formula & symmetry & system & method & remark & result \\
\hline
Pt3TeSSe4 & P3m1 & +1% biaxial strain in the (0001) plane & r2SCAN+D3(BJ) & without LO-TO splitting & highest-frequency Γ mode without LO–TO splitting 293 1/cm \\
InAlNa₄I₆ & C2/m, no. 12 & - & PET-OMat-S (machine-learned potential) & - & bulk modulus 14 GPa \\
AuAg₂Pt₃Ca₃Sr₃ & C2, no. 5 & - & PET-OMat-S (machine-learned potential) & - & volume 26.9 Å³ per atom \\
InTi₂ & Cmcm, no. 63 & -2.25% (001) biaxial strain & r²SCAN & - & volume 17.8 Å³ per atom \\
InEr₃O & Pm3̄m, no. 221 & - & MACE-MPA-0 (machine-learned potential) & without LO-TO splitting & highest-frequency Γ mode without LO–TO splitting 283 1/cm \\
V₂WS₂Se₄ & Cm, no. 8 & - & r²SCAN & doubtful: it includes the strain energy of another functional's geometry & heat of formation -0.83 eV per atom \\
CdPb₃STe₃ & R3m, no. 160 & - & GGA-PBEsol & - & lowest optical phonon frequency at Γ (imaginary shown as negative) 39.98 1/cm \\
ω-Zr & - & - & MS2 & - & average DOS within approximately ±0.2 eV of the Fermi level 0.937 states/eV per atom; ⟨vF⟩ 3.256 10⁵ m/s \\
Pd6InSb & P-6m2 & - & HSE & doubtful: it includes the strain energy of another functional's geometry & heat of formation -0.61 eV per atom \\
SiGe₃N₄O₂ & P1, no. 1 & - & BLYP & - & electron effective mass m* 0.39 m_0 \\
Zr₃N₂ & R3̄c, no. 167 & - & HSE12 & - & computed E_gap 0.00 eV \\
GaMo₂TiC₂ & P6₃/mmc, no. 194 & - & r²SCAN & - & heat of formation -0.54 eV per atom \\